Simulation summary

DFT (r2SCAN) predicts that an O atom (neighbours Ga at 1.81 Å (which has 4 O), Ga at 1.87 Å (4 O), In at 2.17 Å (4 O); 2.36 Å from the defect) at interstitial H (charge -1; as H on metal; nearest metals Ga at 1.8 Å, In at 2.0 Å, In at 2.7 Å, Ga at 3.2 Å and In at 3.4 Å) in amorphous In-Ga-O with In:Ga = 1:2 (remark: not checked against measurements; a learned potential made the glass; usually not the lowest form at this charge; without the cell's charged background, about 0.2 eV higher per unit of positive charge; with the core hole its sign may differ) has an initial-state O 1s core-level binding energy shift relative to the O average in the defect-free film of 0.06 eV and an initial-state oxygen 1s core-electron binding energy minus that of the same atom without the defect of -0.75 eV.

DFT (r2SCAN) predicts that an O atom (bonded to 1 In, 2 Ga and 1 Zn; to 1 In and 2 Ga without the defect; 2.96 Å from the defect) at an O vacancy holding one H (charge +1; as H on metal; the missing O was bonded to 2 Ga and 1 Zn; nearest metals Zn at 1.6 Å, Ga at 1.7 Å, Ga at 3.1 Å, Ga at 3.1 Å and Ga at 3.3 Å) in amorphous In-Ga-Zn-O (In:Ga:Zn = 1:4:1) (remark: not checked against measurements; a learned potential made the glass; without the cell's charged background, about 0.2 eV higher per unit of positive charge; with the core hole its sign may differ) has an initial-state O 1s core-level binding energy shift relative to the O average in the defect-free film of -0.45 eV and an initial-state oxygen 1s core-electron binding energy minus that of the same atom without the defect of -0.17 eV.